DFT results

KCrCl2F in P4/mmm by r2SCAN+U → mean K Bader volume 20.4 Å^3, mean Cr Bader volume 10.9 Å^3, mean Cl Bader volume 29.3 Å^3, mean F Bader volume 15.0 Å^3
LaMgAg₂Al in I-4m2 by r2SCAN → computed energy band gap 0.00 eV
potassium dimolybdate (K₂Mo₂O₇) in P-1 by r2SCAN → elastic constant C45 3.5 GPa, elastic constant C46 -3.3 GPa, elastic constant C56 -7.1 GPa
Ca₅YIn₆ in Immm by r2SCAN → unscreened Drude plasma frequency ħω_p 5.01 eV, lowest of the three principal unscreened plasma energies 4.75 eV, energy of the lowest-lying plasmon 11.79 eV, plasmonic figure of merit −ε′/ε″ at 633 nm 0.34, solar absorptance at zero transmittance 36 %, visible transmittance T_vis at a film thickness of 10 nm 26 %
Zr₃Co₂CuAl₃ in P-62m by r2SCAN → average volume per atom 16.1 Å³/atom
LaMn₂P₂ in I4/mmm by r2SCAN → product of resistivity and electron mean free path along the least favourable axis 49.5 ×10⁻¹⁶ Ω m²
Y₃AgSnSe₇ in P6₃ by r2SCAN → energy above the ground-state hull 46 meV per atom, E_coh per atom 4.47 eV per atom, mass per unit volume 5.85 g/cm³, ΔHf (incl. SOC) -1.452 eV per atom
Y₃Rh₇P₂ in Cmmm by r2SCAN → lightness (L*) 81, a* value 0.00, CIE 1976 b* coordinate 3, C*ab 3
PdPt3Cu2 in P-3m1 by r2SCAN → Pd-projected spin moment magnitude from a calculation with spin-orbit coupling 0.30 μ_B, net μ_spin (SOC) 0.47 μB per formula unit
GdMoO₄Cl in C2/m by r2SCAN → K/G 3.58, speed of sound (longitudinal) 4.68 km/s, transverse acoustic velocity 2.11 km/s, average sound velocity 2.38 km/s, θD 272 K, lower limit of lattice thermal conductivity 0.73 W/m-K
Ta2RuPt in P4/mmm by r2SCAN → ε2^inter(3 eV) 22, ε2^inter(5 eV) 11
SrZn₄Sn₃ in P4/mmm by r2SCAN → electronic density of states N(EF) with SO coupling 0.27 per eV per atom